La₂RuMnO₆ (lanthanum ruthenium manganese oxide) in Fm3̄m was studied in GGA-PBE, where its density of states within about 0.2 eV of the Fermi energy equals 0.289 states/eV per atom, its electron spin polarization in an energy window around EF equals -24.62 % and its maximum atom-resolved spin moment equals 2.818 μB. Hf₃Zr₂N₅ (hafnium zirconium nitride) in C2/m (-0.8% [001] uniaxial strain) was studied in GGA-PBEsol, where its electronic density of states at the Fermi level N(EF) equals 0.308 states/eV per atom. A sheet of GeSc2SeTe3 (-0.5% biaxial strain in its plane) was studied in LDA (VWN) (remark: doubtful: the gap is so narrow that the bands may be crossed or inverted), where its calculated Eg equals 0.05 eV. Pb2ZrTiO6 in Pmm2 was studied in GGA-PBEsol (remark: without LO-TO splitting), where its highest Γ-point phonon frequency equals 714 cm^-1.